DFT results

formula  space group  case  theory  defect formation energy [eV]
β-ruthenium tetraphosphide  P-1  V_{P}⁰ (site 6 of 6), 30-site supercell, μ_P at the P-rich limit  MACE-MPA-0 (machine-learned potential)  2.2
triclinic ordered Ga₀.₅Al₀.₅P₀.₂₅As₀.₇₅  P1  V_{As}⁰ (site 3 of 3), 32-atom host supercell, chemical potentials taken from the elemental phases  PET-OMat-S (machine-learned potential)  3.4
rhombohedral ordered Cd₀.₅Zn₀.₅GeO₃  R3  Cdᵢ⁰, 40-atom host supercell, chemical potentials taken from the elemental phases  PET-OMat-S (machine-learned potential)  3.7
KMnBi  P4/nmm  neutral Bi-on-Mn antisite, 24-atom cell, from the pure elements  DFT (r2SCAN)  1.6